{"compound": "H-covered Si(111)", "system": "reaction SiHCl3(g) + H* → SiHCl2* + HCl(g) (exchange with a surface group; the two bonds swap partners) at a surface Si atom, 1.15 nm² cell", "method": "transition-state theory on r2SCAN+rVV10", "remark": "not checked against measurements", "log10 reaction rate (s⁻¹ per free site, from the gas, 1 Torr, 400 °C)": -13.1, "log10 reaction rate (s⁻¹ per free site, from the gas, 1 Torr, 600 °C)": -9.6, "log10 reaction rate (s⁻¹ per free site, from the gas, 1 Torr, 800 °C)": -7.4, "log10 reaction rate (s⁻¹ per free site, from the gas, 1 Torr, 1000 °C)": -5.9, "log10 of the rate constant (s⁻¹) for reaction from the adsorbed state at 400 °C": -3.7, "log10 of the rate constant (s⁻¹) for reaction from the adsorbed state at 600 °C": 0.0}